Computed values

According to r2SCAN+rVV10, a free-standing (010) film of 6 cation layers cut from polar orthorhombic (Pca21) Hf0.5Zr0.5O2 (polar axis c, Hf and Zr in alternate planes, 2×1 cell, bare, doped with 1 Sr for Hf and 1 O vacancy per 53 Å² cell, dopants in the outermost cation layer) (remark: not checked against measurements) has an E_sol vs. SrO (rock salt, consumed) and HfO2 (monoclinic, released) of -1.302 eV per Sr and a change in vacuum-level offset upon doping (face nearer the dopants minus far face) of -1.51 eV.